{"compound": "Pnma SrNbO3(010)/Pm-3m NbRh3(100) interface", "method": "r2SCAN+rVV10", "work of separation W_sep [J m-2]": 3.76, "closest atomic contact across the interface [Å]": 2.09, "work function of SrNbO3 minus that of NbRh3 [eV]": -3.05}
{"compound": "P-62m Pt2Ge(10-10) on Fm-3m Cu(110), fit 4", "method": "r2SCAN+rVV10", "work of separation W_sep [J m-2]": 3.49, "closest atomic contact across the interface [Å]": 2.39, "work function of Pt2Ge minus that of Cu [eV]": 0.550}
{"compound": "P4_2/mnm SnO2(100)/Fd-3m Si(110) interface, coincidence cell 2", "method": "r2SCAN+rVV10", "work of separation W_sep [J m-2]": 2.96, "closest atomic contact across the interface [Å]": 1.66, "interface dipole barrier [eV]": 0.641}
{"compound": "Fd-3m MgCu2(110)/Ibam Ba2ZnBi2(010) interface", "method": "r2SCAN+rVV10", "remark": "this method failed a lab check: work of separation", "work of separation W_sep [J m-2]": 1.19}
{"compound": "Fm-3m ErSb(100)/I-42d CuGaTe2(110) interface", "method": "r2SCAN+rVV10", "remark": "this method failed a lab check: work of separation", "work of separation W_sep [J m-2]": 0.518}
{"compound": "F-43m ScAuSn(110)/P4_2/nmc HfO2(100) interface", "method": "r2SCAN+rVV10", "work of separation W_sep [J m-2]": 1.61, "closest atomic contact across the interface [Å]": 1.94, "interface dipole barrier [eV]": 1.20}
{"compound": "Pnma ZrGe(110) on Fd-3m Si(100)", "method": "r2SCAN+rVV10", "remark": "this method failed a lab check: work of separation", "work of separation W_sep [J m-2]": 1.97}
{"compound": "I-42m Ag2BaGeS4(100) on P63mc CdS(10-10)", "method": "r2SCAN+rVV10", "work of separation W_sep [J m-2]": 0.534, "closest atomic contact across the interface [Å]": 2.56, "interface dipole barrier [eV]": -0.167}
{"compound": "I4/mmm In(001) on R-3m Bi(01-12), fit 4", "method": "r2SCAN+rVV10", "work of separation W_sep [J m-2]": 0.730, "closest atomic contact across the interface [Å]": 3.15, "work function of In minus that of Bi [eV]": 0.0629}
{"compound": "P-3m1 HfS2(0001)/R-3m Sb2Te3(0001) interface", "method": "r2SCAN+rVV10", "work of separation W_sep [J m-2]": 0.240, "closest atomic contact across the interface [Å]": 3.58, "interface dipole barrier [eV]": 0.295}
{"compound": "P6_3/mcm Nb5N6(10-10)/Fm-3m Cu(100) interface, coincidence cell 3", "method": "r2SCAN+rVV10", "work of separation W_sep [J m-2]": 3.41, "closest atomic contact across the interface [Å]": 2.04, "work function of Nb5N6 minus that of Cu [eV]": -1.05}
{"compound": "bilayer NiPS3", "method": "r2SCAN+rVV10", "remark": "this method failed a lab check: work of separation", "ideal work of separation [J m-2]": 0.278}
{"compound": "Pd(111)–Na2O(111) interface", "method": "r2SCAN+rVV10", "remark": "this method failed a lab check: a work of adhesion's change between two substrates", "work of separation W_sep [J m-2]": 0.760, "interfacial work of adhesion (bounded above by 2γ of the metal) [J m-2]": 0.756, "Young contact angle θY [degrees]": 127}
{"compound": "P63/mmc C(0001) on R-3m KNdS2(10-14)", "method": "r2SCAN+rVV10", "remark": "this method failed a lab check: work of separation", "work of separation W_sep [J m-2]": 0.320}
{"compound": "Im-3m Na(110)/Pnma Co2Si(101) interface, coincidence cell 3", "method": "r2SCAN+rVV10", "work of separation W_sep [J m-2]": 1.62, "closest atomic contact across the interface [Å]": 2.78, "work function of Na minus that of Co2Si [eV]": -1.94}
{"compound": "Im-3m V(100)/P6_3/mmc MgMoN2(0001) interface, coincidence cell 3", "method": "r2SCAN+rVV10", "remark": "this method failed a lab check: work of separation", "work of separation W_sep [J m-2]": 1.68}